NaP in P2_12_12_1, germanium dopant on a phosphorus site (Ge_P), crystallographic site 4a located at 0.15, 0.18, 0.12
functional: DD-RSH-CAM
ε(+/0) − Ev: 0.34 eV
Ec − ε(+/0): 1.46 eV
ε(0/-) − Ev: 0.77 eV
Ec − ε(0/-): 1.02 eV

Sr2GaGeN in P2_1/m, hydrogen at an interstitial site (H_i), growth conditions giving the lowest defect formation energy
functional: r2SCAN with HSE06 band edges
defect formation energy E^f for a mid-gap Fermi level: 0.81 eV